We ran DFT (r2SCAN) on V4CP2N (space group P-3m1) and found that its ρ_ab (phonon-limited, 300 K) is 40.33 micro-ohm cm, its phonon-limited resistivity along the c axis at room temperature is 38.88 micro-ohm cm, its electron-phonon interaction constant lambda is 0.695 and its electronic mean free path ℓ at room temperature is 3.014 nm.